Nb2CN (I4/mmm) by r2SCAN meta-GGA → theoretical density 7.980 g cm⁻³, average nearest-neighbor distance ⟨dNN⟩ 2.189 Å, lattice parameter along the a axis 4.437 Å, lattice constant c 17.91 Å
Sn2Au2Li2Sb3As (Fmm2) by GGA-PBE → theoretical density 6.745 g cm⁻³, average nearest-neighbor distance ⟨dNN⟩ 2.707 Å, lattice parameter along the a axis 9.341 Å, b 9.605 Å, lattice constant c 11.91 Å, average distance from the Au site to its 6 nearest neighbors 2.792 Å
AuKH2O2 (Pm) by GGA-PBEsol → theoretical density 5.831 g cm⁻³, average nearest-neighbor distance ⟨dNN⟩ 1.445 Å, lattice parameter along the a axis 3.040 Å, b 4.159 Å, lattice constant c 6.221 Å, angle between the a and c axes of the conventional cell 102.1 °
In3Ag2 (C2/m), under 0.5 GPa pressure by GGA-PBEsol → theoretical density 8.886 g cm⁻³, volume strain εV -0.797 %
AlBAs2 (Cm) by GGA-PBEsol → theoretical density 4.148 g cm⁻³, average nearest-neighbor distance ⟨dNN⟩ 2.145 Å, lattice parameter along the a axis 14.69 Å, b 3.438 Å, lattice constant c 10.73 Å, angle between the a and c axes of the conventional cell 123.7 °
CSi2 (I-4m2) by GGA-PBEsol → theoretical density 2.933 g cm⁻³, average nearest-neighbor distance ⟨dNN⟩ 1.982 Å, lattice parameter along the a axis 3.244 Å, lattice constant c 14.67 Å, average distance from the C site to its 4 nearest neighbors 1.925 Å
ZrAl2CaO6 (R32) by GGA-PBE → theoretical density 4.596 g cm⁻³, average nearest-neighbor distance ⟨dNN⟩ 1.954 Å, lattice parameter along the a axis 5.260 Å, lattice constant c 12.72 Å, average distance from the Ca site to its 3 nearest neighbors 2.246 Å
SrCuN (P63/mmc) by GGA-PBEsol → theoretical density 6.211 g cm⁻³, average nearest-neighbor distance ⟨dNN⟩ 2.348 Å, lattice parameter along the a axis 3.631 Å, lattice constant c 7.735 Å, average distance from the N site to its 3 nearest neighbors 2.096 Å
PbMnF6 (P4/mmm) by PBE+D3(BJ) → theoretical density 4.157 g cm⁻³, average nearest-neighbor distance ⟨dNN⟩ 2.017 Å, lattice parameter along the a axis 4.250 Å, lattice constant c 8.319 Å, average distance from the Mn site to its 6 nearest neighbors 2.029 Å
Bi3Zn6BrCl2 (P31m) by PBE+D3(BJ) → theoretical density 5.548 g cm⁻³, average nearest-neighbor distance ⟨dNN⟩ 2.653 Å, lattice parameter along the a axis 7.856 Å, lattice constant c 6.552 Å, average distance from the Bi site to its 4 nearest neighbors 2.644 Å
ZrHfBa2O6 (P4/mmm) by GGA-PBEsol → theoretical density 7.315 g cm⁻³, average nearest-neighbor distance ⟨dNN⟩ 2.256 Å, lattice parameter along the a axis 4.173 Å, lattice constant c 8.347 Å, average distance from the Ba site to its 12 nearest neighbors 2.951 Å
In3Al2As4Bi (R3m) by GGA-PBE → theoretical density 5.210 g cm⁻³, average nearest-neighbor distance ⟨dNN⟩ 2.614 Å, lattice parameter along the a axis 4.315 Å, lattice constant c 53.79 Å, average distance from the Bi site to its 4 nearest neighbors 2.828 Å